formula & symmetry & system & functional & remark & result & observed \\
\hline
CsNa2SbSe4 & I-42m, no. 121 & - & HISS & - & calculated maximum gap around the Fermi energy 3.099 eV; calculated HOMO-LUMO energy gap ΔEHL 3.099 eV & - \\
zirconium indium carbide Zr6InC & R-3, no. 148 & (11-20) surface plane, 4.3 Å thick film & HSE06 & doubtful: it includes the strain energy of another functional's geometry & surface energy σ 1.7 J m-2 & - \\
W2V2S5Te3 & P3m1 & - & rVV10 & - & unit-cell parameter a 3.357 Å; unit cell dimension c 25.98 Å & - \\
ordered SnSe0.25Te0.75 & P2/c, no. 13 & - & r2SCAN & doubtful: the cell's symmetry or starting geometry may have kept it from a lower structure & unit-cell parameter a 7.686 Å; length of lattice vector b 8.881 Å; unit cell dimension c 7.698 Å & - \\
Ta-Al compound Ta2Al & I4/mcm, no. 140 & (101) surface plane, 9.9 Å thick film & r²SCAN+SOC & - & electron work function 4.2 eV & - \\
Mg-Cu compound Mg2Cu & Fddd, no. 70 & - & r2SCAN & - & formation energy per atom -0.1 eV/atom & formation enthalpy = -6.95 kcal/mol (298 K) \\
Be-Ni-Zn compound Be6NiZn & R-3m, no. 166 & (11-20) surface plane, 5.5 Å thick film & r2SCAN & - & density of electronic states g(E) within roughly 0.2 eV on either side of the Fermi level 0.351 states/eV per atom & - \\
francium palladium fluoride Fr2PdF4 & P4/mmm, no. 123 & Cu atom occupying a Pd lattice site, on 1 of 4 sublattice sites & r2SCAN & - & calculated maximum gap around the Fermi energy 2.268 eV; calculated HOMO-LUMO energy gap ΔEHL 2.268 eV & - \\